r2SCAN+rVV10 run on (11-20)-oriented 4H-SiC with hydrogen surface termination outside the reaction site, band of the Si-H stretch of SiH bonded to three C (mixed with the Si-H stretch of SiH3 bonded to C; the lower in wavenumber of 2 such; 2 modes per cell) at the reacting site after the step SiH4(g) → SiH3* + H* (at two bonded surface atoms (bare Si and bare C)), 1.1 nm² supercell (remark: not checked against measurements; the product may have lower forms) finished: integrated IR absorption intensity per cell, polarised along the surface normal = 6.3 km/mol
r2SCAN+rVV10 run on zb-AlN:In with In on 16.7% of cation sites, stress-free, Al40In8N48 SQS supercell, one configuration finished: ECN of Al = 4.0, average bond length of Al = 1.900 Å, ECN of In = 4.0, average bond length of In = 2.118 Å, ECN of N = 3.8, average bond length of N = 1.918 Å
r2SCAN+rVV10 run on amorphous SiO2 surface model (OH coverage = 4.1 nm⁻²), band of the symmetric C-H stretch of CH3 bonded to C (one mode per cell) at the reacting site after the step O-H* + Si(nPr)(OMe)3 → O-Si(nPr)(OMe)2* + MeOH, 1.5 nm² supercell (remark: one small patch, and a learned potential made the glass; the product may have lower forms) finished: mean bond distance of the stretching bonds = 1.093 Å, Cartesian force constant of the bonded pair projected onto the bond axis = 29.7 eV/Å²
r2SCAN-D4//ωB97X-D3(BJ) run on gas-phase electron–Rh(O)H2 collision process yielding the Rh(O)H⁺ fragment ion, a neutral H atom and 2 free electrons (remark: not checked against measurements) finished: thermochemical reaction threshold ΔE(0 K) = 11.61 eV
PBE0-D3(BJ) on r2SCAN+rVV10 geometries run on amorphous SiC:H dielectric whose H atomic fraction is 42% (represented by Si40C44H60), one NH3 molecule, at the bottleneck in one periodic cell, closest contact 1.69 Å between H of the gas and H of the glass, opening centred 1.47 Å from the nearest atom of the undisturbed structure (remark: not checked against measurements; the glass is a bond-switching model; a lower path may be missing) finished: bottleneck energy of the easiest permeation path through the glass, relative to the permeant in vacuum = 0.77 eV, energy barrier for diffusion along the easiest path through the glass (highest point minus lowest-energy site) = 1.21 eV
r2SCAN ΔSCF run on a-InGaZnO4, In atom (with a share of the trapped electrons; neighbours O at 2.07, 2.19, 2.33 and 2.43 Å; nearest metal In at 2.92 Å; 2.65 Å from the defect) at interstitial H (charge -1; as a hydroxyl; nearest metals Zn at 2.4 Å, Ga at 2.6 Å, In at 2.6 Å, In at 2.9 Å and Zn at 3.2 Å) (remark: not checked against measurements; a learned potential made the glass; it may ionize in a larger cell; metals trap two of the electrons, and in HSE06 such forms are almost never as stable as charge +1; includes a lasting rearrangement of the glass; without the cell's charged background, about 0.2 eV higher per unit of positive charge) finished: In 3d binding energy relative to the average for indium in the defect-free film = -0.59 eV
PBEsol ΔSCF on r2SCAN+rVV10 geometries run on hydroxylated monoclinic ZrO2(-111) surface (4.5 bridging OH/nm²), O atom (bonded to C, and to Zr of the surface) of intact adsorbed acetic acid, adsorbate coverage of 0.75 per nm² (remark: its lab check passed, but had no case like this; at best metastable, as a reacted form is lower; a bond of the surface opens) finished: binding energy Eb of the oxygen 1s level with respect to the vacuum level of the surface without adsorbates (calibrated to one measured line) = 536.88 eV, ΔBE(O 1s) vs. the substrate peak = 2.05 eV
PBE0-D3(BJ) run on gas-phase reaction GaCl2(OMe) → GaCl(OMe) + Cl finished: length of the Ga-Cl bond to the dissociating ligand before dissociation = 2.115 Å, total WMBO to the leaving ligand = 0.97, relaxed force constant of the dissociating bond = 253 N/m, Bader charge of the leaving ligand in the reactant = -0.56 e, electronic bond dissociation energy without fragment relaxation = 414 kJ mol⁻¹